Computed values

substitutional Al_Ta in the a-Ta$_{2}$O$_{5}$-based stack between TiN(001) electrodes, O excess 5.2 nm⁻², site in the amorphous Ta$_{2}$O$_{5}$ film with 7 O bonds, 10.0 Å from the electrode's outermost plane at interface 1, 8.6×10¹³ cm⁻² by HSE (remark: one site in one model; includes a wider rearrangement of the stack; a lone defect's would differ; a hybrid's energy for a metal is a doubtful reference; not checked against measurements) → formation energy at the electrode's Fermi level (against fcc Al and bcc Ta) 1.47 eV